We ran PBEsol on HSE06 geometries on a Si vacancy (charge +1; spin moment 1 μB; 5.8 Å into the 4H-SiC from the interface at the Si face (0001) of 4H-SiC; nearest its centre are C at 0.5 Å, C at 1.6 Å and C at 1.7 Å) in a stack of SiO2 on the {0001} faces of 4H-SiC (remark: atoms' shifts narrowly missed their lab check; one small model of the interface; atoms move off their sites) and found that its C 1s ΔBE due to the defect (initial state, single atom, r = 0.5 Å from the defect centre) is 2.37 eV, its C 1s ΔBE due to the defect (initial state, single atom, r = 1.6 Å from the defect centre) is 1.22 eV, its defect-induced initial-state C 1s binding-energy shift averaged over 2 atoms 1.7 Å from the defect center is 1.08 eV, its Si 2p ΔBE due to the defect (initial state, single atom, r = 2.8 Å from the defect centre) is 0.62 eV, its Si 2p ΔBE due to the defect (initial state, single atom, r = 2.9 Å from the defect centre) is 0.35 eV and its defect-induced Si 2p XPS binding energy shift in the initial-state approximation for the one atom of the lower-valued of 2 types located 3.0 Å from the center of the defect is 0.35 eV.